Calculated properties

| formula | symmetry | case | functional | result | experiment |
|---|---|---|---|---|---|
| Th3Ge2 (111) | P4/mbm, tetragonal | - | r2SCAN | specific surface energy 1.34 J/m² | - |
| Ag4TeS5 | P-1 | - | r2SCAN+rVV10 | shear elastic modulus 8 GPa; Young's modulus E 22 GPa | - |
| In(OH)3 | R-3 | - | r2SCAN | mass density 4.34 g/cc; E_hull (compound itself excluded from the hull) -26 meV/atom; E_coh 3.93 eV atom⁻¹ | In(OH)3 (dzhalindite, Im-3): density 4410 kg/m³ |
| SnSc2O5 (110) | Cmcm, orthorhombic | - | r2SCAN | E_vac − E_VBM 6.52 eV | - |
| ZnCu2GeTeS3 | Cm, monoclinic | Ag_Cu defect | the study of a defect (r2SCAN, against HSE06's band edges) | defect formation energy (DFE) with E_F at the center of the band gap, under defect-favoring growth conditions 0.33 eV | - |
| L21 GaNbCo2 (331) | - | - | r2SCAN+rVV10 | specific surface energy 2.97 J/m² | - |
| Fe9Zr2Hf | R-3m, rhombohedral | - | r2SCAN | particle elongation (Gibbs–Wulff construction) 1; particle flatness (Wulff model) 1.02; area fraction of the dominant facet family in the Wulff shape 24 %; weighted surface energy of the Wulff shape 2.38 J/m²; formation energy ΔE_f for a 5 nm crystallite 0.127 eV atom⁻¹; sphericity (Wulff construction) 0.98 | - |
| InCd3SbTe3 (10-11) | R3m, rhombohedral | - | r2SCAN+rVV10 | specific surface energy 0.45 J/m² | - |